First-principles data

| Crystal | Symmetry | Theory | Result |
|---|---|---|---|
| MoCrCo2B6 | Amm2, No. 38 | GGA-PBE | maximum magnetic moment on an individual atom 1.08 Bohr magnetons; Js 0.00 T; Fermi-level spin polarization magnitude 0.0 %; energy of the lowest non-ferromagnetic order relative to the ferromagnetic state -24 meV per magnetic atom |
| MgVMnH6 | F-43m | r²SCAN | maximum magnetic moment on an individual atom 1.84 Bohr magnetons; Js 0.38 T; energy of the lowest non-ferromagnetic order relative to the ferromagnetic state 15.6 meV per magnetic atom |